First-principles data

crystal & symmetry & system & method & remark & result & measured \\
\hline
carbon & Fd-3m, no. 227 & +1.2% (001) biaxial strain & PBEsol0 & - & calculated band-gap energy 5.5 eV & C (diamond, Fd-3m): band gap = 5.45 eV (undoped) \\
CdZnTe2 & P-4m2 & +1.2% biaxial strain in the (110) plane & PBEsol & - & average electron effective mass 0.07 m₀ & - \\
PtMn & R-3m, no. 166 & - & r²SCAN & not the ground state & magnetic moment 2.2 μ_B/atom & - \\
wurtzite Si0.5Ge0.5 & P63mc, no. 186 & - & MACE-MPA-0 (machine-learned potential) & - & total-energy difference E − E_Pm 16.61 meV per atom & - \\
lithium monoarsenide & P63/mmc, no. 194 & - & PBEsol & - & calculated density 4.232 g cm⁻³; nearest-neighbor distance averaged over all atoms 2.477 angstrom; a 3.945 angstrom; lattice parameter c 4.767 angstrom; average distance from the Li site to its 8 nearest neighbors 2.524 angstrom & LiAs (monoclinic, P21/c): density = 3.77 g/cm³ (X-ray) \\
LuSi2NbO8 & I-4m2, no. 119 & -3% (001) biaxial strain & SCAN & - & calculated smallest valence-to-conduction band gap at the same k-point 3.332 eV & - \\
FePb2TaO6 & Fm-3m & -3% uniaxial strain along [001] & revPBE & not the ground state & magnetic moment 0.5 μ_B/atom & - \\
Cd3SeTe2 & P63mc & - & bond-order (force field) & - & average volume per atom 32 A^3/atom & - \\
Ni2Ag3Cu2Ga & Pmmm & at 12 GPa & PBEsol & - & DOS(EF) 0.259 states/eV per atom & - \\
In2Al2P3As & R3m & -3.6% biaxial strain in the (0001) plane & PBE & - & εzz (z normal to the (0001) plane) 2.025 % & - \\
ordered Mg0.5Cd0.25Zn0.25Se & Pm, no. 6 & uniaxial [100] strain of +1% & PBE & - & E(ε) − E(0) 0.523 meV per atom; axial stress under uniaxial loading (tensile positive) 0.633 GPa & - \\
HfMoN2 & P4/mmm, no. 123 & - & HSE06 & - & calculated band-gap energy 0.0 eV & - \\
ordered AlSe0.25S0.75 & P3m1, no. 156 & - & PBE+D3(BJ) & - & K0 34 GPa & - \\
HfZr2N3 & C2/m, no. 12 & - & PBEsol & - & density of electronic states g(E) within roughly 0.4 eV on either side of the Fermi level 0.319 states/eV per atom & - \\
TiSn3S8 & R-3m & - & MACE-MPA-0 (machine-learned potential) & without LO-TO splitting & top zone-centre optical mode 320 1/cm & - \\
Ru6Ge2Si & P-6, no. 174 & +1% (0001) biaxial strain & PBEsol & - & a 6.198 angstrom; lattice parameter c 3.783 angstrom; calculated density 10.29 g cm⁻³; nearest-neighbor distance averaged over all atoms 2.422 angstrom; minimum first-shell coordination distance d_min of Ru 2.337 angstrom; εzz (z normal to the (0001) plane) -0.909 % & - \\